DFT results

hybrid DFT (HSE06) gives Ga5Mg2 in I4/mmm a density of states within about 0.4 eV of the Fermi level of 0.208 states/eV per atom.
TM predicts that AlCaPt in P4/nmm has a density of states within about 0.4 eV of the Fermi level of 0.506 states/eV per atom.
hybrid DFT (HSE06) gives a gold dopant on a copper site (Au(Cu)) in CaCu2Ga3 in P6/mmm (1 in every 12 substituted) a density of states within about 0.4 eV of the Fermi level of 0.215 states/eV per atom.
DFT-PBEsol gives Au substituting for Ni in hcp Ni in P63/mmc (1 in 36) a density of states within about 0.4 eV of the Fermi level of 1.621 states/eV per atom, a spin polarisation near the Fermi level of -70.98 % and a largest spin moment on one atom of 0.690 μB.
r²SCAN+rVV10 predicts that Au3In4Sb2 in P3m1 (remark: doubtful) has a density of states within about 0.4 eV of the Fermi level of 0.319 states/eV per atom.
DFT-PBEsol predicts that CoHf6N2Zn5 in R-3m (distant dopant pair) has a density of states within about 0.4 eV of the Fermi level of 0.553 states/eV per atom and an interaction energy of the pair (negative for attraction) of -0.183 eV.
DFT (r2SCAN) predicts that Co6Ga5Ge in Cmmm has a density of states within about 0.4 eV of the Fermi level of 0.448 states/eV per atom, a spin polarisation near the Fermi level of 20.33 % and a largest spin moment on one atom of 0.650 μB.
HISS gives Se substituting for Te (6-fold site) in a sheet of GdTe3 (1 in 24) a density of states within about 0.4 eV of the Fermi level of 0.160 states/eV per atom, a net spin moment of the cell of 55.83 μB and a largest spin moment on one atom of 7.088 μB.
mTASK gives a neutral tin interstitial (Sn(i)) in Si4Sn3 in C2/m (42-atom supercell) (remark: doubtful: the cell, or its vacuum, may be too small for this result) a density of states within about 0.4 eV of the Fermi level of 0.095 states/eV per atom.
DFT-PBEsol gives a neutral rhodium antisite on the calcium site (Rh(Ca)) in Ca2RhZn3 in R-3m (24-atom supercell) a density of states within about 0.4 eV of the Fermi level of 0.504 states/eV per atom.
DFT-PBEsol predicts that AlTi6Zn in Pm-3 has a density of states within about 0.4 eV of the Fermi level of 1.199 states/eV per atom.
HISS gives Ba2Pd4ZnAs3 in P-4m2 a density of states within about 0.4 eV of the Fermi level of 0.358 states/eV per atom.
MS0 gives As2Sb2Te3 in Pm a density of states within about 0.4 eV of the Fermi level of 0.181 states/eV per atom.
DFT-PBEsol gives a fluorine dopant on a boron site (F(B)) in B2Ta3 in P4/mbm (1 in every 12 substituted) a density of states within about 0.4 eV of the Fermi level of 0.289 states/eV per atom.
DFT-PBEsol predicts that Al3Cu2RhSc2Zr in Amm2 has a density of states within about 0.4 eV of the Fermi level of 0.690 states/eV per atom and an energy of mixing from Zr3RhCu2Al3 and Sc3RhCu2Al3 in the P-62m structure of 10.90 meV/atom.
DFT (LDA) predicts that a neutral Sn-on-Zr antisite in SnZr2MoS8 in C2/m (24-atom cell) has a density of states within about 0.4 eV of the Fermi level of 0.388 states/eV per atom.
hybrid DFT (HSE06) predicts that a gallium dopant on an aluminum site (Ga(Al)) in AlC3Y3 in Pmma (1 in every 4 substituted) has a density of states within about 0.4 eV of the Fermi level of 0.246 states/eV per atom.
DFT-PBEsol predicts that a neutral iron antisite on the lanthanum site (Fe(La)) in FeLa2O6Zn in R-3 (40-atom supercell) has a density of states within about 0.4 eV of the Fermi level of 0.362 states/eV per atom, a spin polarisation near the Fermi level of -97.80 %, a net spin moment of the cell of 13 μB and a largest spin moment on one atom of 3.735 μB.
DFT-PBEsol gives C16CaLa3Y4 in I4mm a density of states within about 0.4 eV of the Fermi level of 0.253 states/eV per atom and an energy of mixing from LaYC4 and CaYC4 in the P4/nmm structure of 2.147 meV/atom.
DFT (r2SCAN) predicts that a gallium dopant on a platinum site (Ga(Pt)) (site 1 of 3) in Al9CuNi2Pt3 in P3m1 (1 in every 9 substituted) has a density of states within about 0.4 eV of the Fermi level of 0.189 states/eV per atom.
WC gives La substituting for W in δ-WN in P-6m2 (25% La) a density of states within about 0.4 eV of the Fermi level of 0.350 states/eV per atom.
DFT (LDA) gives As substituting for Si in FeSi2 in P4/mmm (1 in 16) a density of states within about 0.4 eV of the Fermi level of 0.490 states/eV per atom and a largest spin moment on one atom of 0.001 μB.
DFT (r2SCAN) gives a tungsten dopant on a zirconium site (W(Zr)) in InNZr2 MAX phase (dopant: W, 6.25%) a density of states within about 0.4 eV of the Fermi level of 0.404 states/eV per atom.
MS0 gives the neutral aluminum vacancy (V(Al)) (site 3 of 4) in Al9CoMoNb in P312 (36-atom supercell) a density of states within about 0.4 eV of the Fermi level of 0.461 states/eV per atom, a spin polarisation near the Fermi level of 2.65 %, a net spin moment of the cell of 4.659 μB and a largest spin moment on one atom of 1.514 μB.
DFT (r2SCAN) predicts that HfRhSi in Pnma has a density of states within about 0.4 eV of the Fermi level of 0.579 states/eV per atom.
DFT (r2SCAN) gives Ba4CaNb3O12 in Im-3m a density of states within about 0.4 eV of the Fermi level of 0.275 states/eV per atom.
DFT (LDA) predicts that a bromine dopant on a sulfur site (Br(S)) in AsS in C2/m (1 in every 24 substituted) has a density of states within about 0.4 eV of the Fermi level of 0.185 states/eV per atom.
DFT-PBEsol predicts that Ti4Nb2Ni9 in Cm has a density of states within about 0.4 eV of the Fermi level of 0.919 states/eV per atom and an energy of mixing from Ti2Ni3 and Nb2Ni3 in the C2/m structure of 2.110 meV/atom.
DFT-PBEsol gives an oxygen dopant on a nitrogen site (O(N)) in CIn2NV4 in P-3m1 (1 in every 4 substituted) a density of states within about 0.4 eV of the Fermi level of 0.788 states/eV per atom.
DFT (r2SCAN) gives a neutral boron interstitial (B(i)) in Ga2Mg4Sr in Cmmm (42-atom supercell) a density of states within about 0.4 eV of the Fermi level of 0.369 states/eV per atom.
r²SCAN+rVV10 gives FeGaZr4 in P4/mcc a density of states within about 0.4 eV of the Fermi level of 1.120 states/eV per atom.
SCAN+rVV10 gives a calcium dopant on a tantalum site (Ca(Ta)) in L12 Co3Ta in Pm-3m (1 in every 8 substituted) a density of states within about 0.4 eV of the Fermi level of 0.872 states/eV per atom.